Simulation summary

CH₂C(O)CCHCHC* → CHC(O)CCHCHC* + H* on Pt(111) was studied in optB88-vdW//rev-vdW-DF2 (remark: not checked against measurements), where its reaction energy (each species adsorbed separately) equals -0.04 eV.

Within DFT (r2SCAN), the B-Fe pair (B_Si–Feᵢ) in diamond cubic Si (charge +1, Cs but nearly C3v symmetry, local vibrational mode: the highest of 2) is found to have a harmonic wavenumber of 617 cm-1, a harmonic wavenumber (64-site cell, one k-point) of 624 cm-1, a harmonic wavenumber (¹⁰B in place of ¹¹B at the defect's B) of 643 cm-1 and a harmonic wavenumber (³⁰Si in place of ²⁸Si at a Si 2.10 Å from the defect's B) of 616 cm-1.

The etch step *Ga + *NH + HF(g) + HF(g) → *Ga-F + *NH-H + HF(g) (HF splitting its H-F bond over Ga and NH, with a second HF as the proton's relay) on (101̄0)-oriented GaN with one Ga–OH bond per surface Ga and one N–H bond per surface N (0.99 nm² cell) was studied in r2SCAN+rVV10, where its highest occupied level of the slab (before the step, relative to vacuum) equals -6.52 eV, its lowest unoccupied level of the slab (before the step, relative to vacuum) equals -3.64 eV, its highest occupied level of the slab (after the step, with any gaseous product gone, relative to vacuum) equals -6.77 eV and its lowest unoccupied level of the slab (after the step, with any gaseous product gone, relative to vacuum) equals -3.88 eV.

SiH3(NMe2) adsorbed on bare Cu(110) (coverage 0.93 per nm², reacted: split into SiC2H8N (on Cu) and H (on Cu), 1 Si-H bond opened) was studied in r2SCAN+rVV10 (remark: this method missed its lab check; other products may be lower), where its reactive adsorption energy from the gas (negative if exothermic) equals -2.16 eV.

Within ωB97M-V/SMD//B3LYP-D4, the aqueous cleavage of the Ti-N bond of Ti(OH)3-NH2 (a cluster model of the oxidised surface of a nitride of Ti) by HO2⁻ (keeping its O-O bond) (3 further explicit waters, etchant at 1 mol/L, a path on which the metal first binds the new group) (remark: this method missed its lab check; includes the metal's uptake of water; the metal may hold too few waters) is found to have an electronic energy of the first transition state relative to the separated reactants (Ti-O forms and 2 H transfers) of -72.7 kJ/mol and an electronic energy of the second transition state relative to the separated reactants (Ti-N breaks) of -95.8 kJ/mol.

Within DFT (PBEsol), the band of the W-C stretch of C bonded to O and W (2 modes per cell) at the reacting site after the step W(CO)6 → W(CO)5* + CO* on bare Ru(0001) (1.0 nm² cell) (remark: such values missed their lab check in r2SCAN+rVV10; the product may have lower forms) is found to have a harmonic wavenumber (intensity-weighted mean) of 402 cm-1.

Within r2SCAN+rVV10, a Si atom (in Cl4H3N2Si2; bonded to 3 Cl and Si) of the adsorbed product of the step N-Si(SiCl3)Cl2* + N2H4 → N-Si(SiCl3)Cl(NHNH2)* + HCl (earlier: Si2Cl6 binds at N-H and loses Cl as HCl; SiCl3 = trichlorosilyl) on β-Si₃N₄ (0001) facet functionalized with NH₂ at 6.0/nm² and NH at 6.0/nm² (coverage 0.67 per nm²) (remark: the product may have lower forms) is found to have a bond length Si-Cl of 2.06 Å, a bond length Si-Si of 2.35 Å and a height above the adsorbate-free surface's top heavy atom of 3.0 Å.

The N-O pair (N_P–O_P) in zinc-blende InP (charge 0, spin 1/2, about Cs symmetry, nucleus: In with 4 P at 2.56 Å, 4.25 Å from the atom with the most spin, mean of 2 alike) was studied in r2SCAN on HSE06 geometries, where its net spin on the atom (in its Voronoi cell) equals 0.014 electrons.